1. LaIrSiO [P4/nmm]: r2SCAN formation energy -2.1 eV/atom
2. Pa2HfSiN2 [I-4m2], treated as non-magnetic: r2SCAN formation energy -1.4 eV/atom
3. olivine-type Cd2GeO4: r2SCAN formation energy -1.6 eV/atom
4. BeZnGa4SnGeP8 [Pmn21]: r2SCAN formation energy -0.4 eV/atom